Simulation summary

Rh2ZrSn in Pmmn by r2SCAN meta-GGA => states at the Fermi level per eV per atom of its element (Rh 4d) 0.52, states at the Fermi level per eV per atom of its element (Zr 4d) 0.46, states at the Fermi level per eV per atom of its element (Sn 5s) 0.027, states at the Fermi level per eV per atom of its element (Sn 5p) 0.32
Ti4Ta2Nb2W in P-1 by r2SCAN meta-GGA => states at the Fermi level per eV per atom of its element (Ti 3d) 1.37, states at the Fermi level per eV per atom of its element (Ta 5d) 0.94, states at the Fermi level per eV per atom of its element (Nb 4d) 1.21, states at the Fermi level per eV per atom of its element (W 5d) 0.52
Ca8Mn6Ti2O23 in Pmm2 by r2SCAN+U => states at the Fermi level per eV per atom of its element (Ca 3d) 0.001, states at the Fermi level per eV per atom of its element (Mn 3d) 0.14, states at the Fermi level per eV per atom of its element (Ti 3d) 0.002, states at the Fermi level per eV per atom of its element (O 2p) 0.016
Ag2CuSiTe4 in I-4 by r2SCAN+rVV10 => states at the Fermi level per eV per atom of its element (Ag 4d) 0.30, states at the Fermi level per eV per atom of its element (Cu 3d) 0.69, states at the Fermi level per eV per atom of its element (Si 3p) 0.060, states at the Fermi level per eV per atom of its element (Te 5s) 0.008, states at the Fermi level per eV per atom of its element (Te 5p) 1.08
YbFe2Ge2 in I4/mmm by r2SCAN meta-GGA => states at the Fermi level per eV per atom of its element (Yb 5d) 0.38, states at the Fermi level per eV per atom of its element (Yb 4f) 1.71, states at the Fermi level per eV per atom of its element (Fe 3d) 0.92, states at the Fermi level per eV per atom of its element (Ge 4s) 0.019, states at the Fermi level per eV per atom of its element (Ge 4p) 0.30
CrB-type LaGa by r2SCAN meta-GGA => states at the Fermi level per eV per atom of its element (La 5d) 0.83, states at the Fermi level per eV per atom of its element (La 4f) 0.054, states at the Fermi level per eV per atom of its element (Ga 4s) 0.018, states at the Fermi level per eV per atom of its element (Ga 4p) 0.31
Ta2Co2RuIrZn2 in P-4m2 by r2SCAN meta-GGA => states at the Fermi level per eV per atom of its element (Ta 5d) 0.32, states at the Fermi level per eV per atom of its element (Co 3d) 0.28, states at the Fermi level per eV per atom of its element (Ru 4d) 0.34, states at the Fermi level per eV per atom of its element (Ir 5d) 0.18, states at the Fermi level per eV per atom of its element (Zn 3d) 0.010
V2CoIr9 in P4/mmm by r2SCAN meta-GGA => states at the Fermi level per eV per atom of its element (V 3d) 0.56, states at the Fermi level per eV per atom of its element (Co 3d) 0.90, states at the Fermi level per eV per atom of its element (Ir 5d) 0.53
GdY3Au4 in Pm by r2SCAN meta-GGA => states at the Fermi level per eV per atom of its element (Gd 5d) 0.93, states at the Fermi level per eV per atom of its element (Gd 4f) 0.075, states at the Fermi level per eV per atom of its element (Y 4d) 0.96, states at the Fermi level per eV per atom of its element (Au 5d) 0.053
Y5Mg8Cu5 in Pmma by r2SCAN meta-GGA => states at the Fermi level per eV per atom of its element (Y 4d) 1.45, states at the Fermi level per eV per atom of its element (Cu 3d) 0.084
PtV5Te12 in Cm by r2SCAN+rVV10 => states at the Fermi level per eV per atom of its element (Pt 5d) 0.12, states at the Fermi level per eV per atom of its element (V 3d) 0.80, states at the Fermi level per eV per atom of its element (Te 5s) 0.007, states at the Fermi level per eV per atom of its element (Te 5p) 0.31
SrRh3As2 in C2/m by r2SCAN meta-GGA => states at the Fermi level per eV per atom of its element (Sr 4d) 0.21, states at the Fermi level per eV per atom of its element (Rh 4d) 0.54, states at the Fermi level per eV per atom of its element (As 4s) 0.020, states at the Fermi level per eV per atom of its element (As 4p) 0.26